RbGdSe2 (R-3m), (10-11) surface, ending in half a plane of Rb over Se
functional: r²SCAN+rVV10
outer atoms move out from slab middle (Rb): 0.17 Å

YbMg$_2$Sb$_2$ (P$\bar{3}$m1, no. 164), (0001) slab, top layer Mg, then Sb
functional: r²SCAN+rVV10
outer atoms move out from slab middle (Mg): -0.22 Å